{"formula": "Zr3NiIr2Al3", "sg": "P-62m", "xc": "r²SCAN", "remark": "metallic, and in good metals electrons carry most of the heat", "ratio of bulk modulus to shear modulus": 2.42, "longitudinal wave speed cL [km/s]": 5.44, "transverse sound velocity [km/s]": 2.81, "mean sound velocity vm [km/s]": 3.14, "Debye temp. [K]": 365, "minimum phonon thermal conductivity [W/(m·K)]": 0.94}
{"formula": "K3LuSb2O6", "sg": "P-3m1", "xc": "r²SCAN", "hull distance [meV/atom]": 0.0, "atomisation energy per atom [eV per atom]": 4.59, "D_calc [g/cc]": 4.77, "formation enthalpy with spin-orbit coupling [eV per atom]": -2.163}
{"formula": "Sr2CuAu4Sn3", "sg": "P-4m2", "xc": "r²SCAN", "imaginary part of the interband dielectric function at 0.5 eV": 72, "imaginary part of the interband dielectric function at 0.75 eV": 30, "imaginary part of the interband dielectric function at 1 eV": 18, "imaginary part of the interband dielectric function at 1.25 eV": 15, "imaginary part of the interband dielectric function at 1.5 eV": 20, "imaginary part of the interband dielectric function at 2 eV": 18}
{"formula": "Ag3SnCl2F6", "sg": "C2/m", "xc": "r²SCAN", "NN Sn–F separation [angstrom]": 1.97, "NN Ag–F separation [angstrom]": 2.44, "NN Ag–Cl separation [angstrom]": 2.47}
{"formula": "Rb3UNp3Se8", "sg": "R-3m", "xc": "r2SCAN+rVV10", "E_f [eV per atom]": -1.71}
{"formula": "Y2CrO6", "sg": "I-42m", "xc": "r²SCAN", "stiffness matrix element C11 [GPa]": 180, "stiffness matrix element C12 [GPa]": 108, "stiffness matrix element C13 [GPa]": 104, "stiffness matrix element C33 [GPa]": 210, "stiffness matrix element C44 [GPa]": 8.3, "stiffness matrix element C66 [GPa]": 76.4}
{"formula": "delafossite CuTaN2", "sg": "R-3m", "xc": "r2SCAN shifted to the HSE06 gap", "theoretical absorption threshold measured from the band-gap energy [eV]": 0.22, "E_onset (direct absorption, α = 10/μm) [eV]": 1.90, "direct absorption coefficient at 589 nm [per μm]": 16, "limiting efficiency of a 0.5-micrometre-thick solar cell based on the direct absorption spectrum [%]": 23.7}
{"formula": "TaNi9Ga2", "sg": "P4/mmm", "xc": "r²SCAN", "bare Drude plasma energy [eV]": 2.51, "minimum unscreened plasma energy over polarizations [eV]": 2.23, "position of the lowest plasmon resonance [eV]": 17.62, "quasi-static Q_LSPR (−ε1/ε2) at 633 nm": 0.43, "αs (opaque sample) [%]": 35, "light transmittance τv of a 10 nm layer [%]": 19}
{"formula": "TiZnAl", "sg": "Imma", "xc": "r²SCAN", "mean Ti spin magnetic moment including the spin polarization it induces [μB]": 0.83}
{"formula": "Ca3Y2NpN6", "sg": "C2/m", "xc": "r²SCAN", "effective electron mass at 3° to the ab-plane normal [m0]": 5.6, "electron effective mass along b [m0]": 5.9, "effective mass mn* for electrons 3° away from the a axis [m0]": 9.0}
{"formula": "TmCuIn", "sg": "P-62m", "xc": "r²SCAN", "Tm 5d orbital occupancy per atom": 2.2, "Tm 5d-band center vs. EF (occupied states) [eV]": -2.24, "Cu 3d orbital occupancy per atom": 9.7, "Cu 3d-band center vs. EF (occupied states) [eV]": -3.38, "In 5s orbital occupancy per atom": 1.1, "In 5s-band center vs. EF (occupied states) [eV]": -6.04}
{"formula": "RhPd3B2", "sg": "C2/m", "xc": "r²SCAN", "bare Drude plasma energy [eV]": 4.39, "minimum unscreened plasma energy over polarizations [eV]": 3.79, "quasi-static Q_LSPR (−ε1/ε2) at 633 nm": 0.04, "αs (opaque sample) [%]": 43, "light transmittance τv of a 10 nm layer [%]": 28, "width of the energy range where the principal components of Re ε differ in sign [eV]": 0.00}
{"formula": "Ti7Rh4Ir2B8", "sg": "Pm", "xc": "r²SCAN", "plasma frequency [eV]": 3.65, "root-mean-square Fermi velocity [×10⁵ m/s]": 3.82, "ρλ [×10⁻¹⁶ Ω m²]": 15.7, "minimum plasma frequency [eV]": 1.00, "maximum plasma frequency [eV]": 6.15, "ρ × λ (best axis) [×10⁻¹⁶ Ω m²]": 5.76}
{"formula": "Y3Mg3AgZn2", "sg": "P-62m", "xc": "r²SCAN", "B0 [GPa]": 60}
{"formula": "LiZn2V3O8", "sg": "C2/c", "xc": "r2SCAN+U shifted to the HSE06 gap", "refractive index at 589 nm normal to the bc plane": 2.17, "index of refraction for b-polarized light (589 nm)": 2.63, "n (E ∥ c, λ = 589 nm)": 3.15}
{"formula": "Ba3Rh3In2", "sg": "Pnma", "xc": "r²SCAN", "D(EF) [per eV per atom]": 0.67}